We ran HSEsol on Cs2ScAgCl6 [P4/mmm] and found that its calculated Eg is 3.29 eV.
When RuPdGe [P4/nmm] ((001) in-plane biaxial strain of +1.5%) is calculated with AM05, the average DOS within approximately ±0.2 eV of the Fermi level is 1.310 states/eV per atom and the highest spin moment of any atom is 0.032 μB.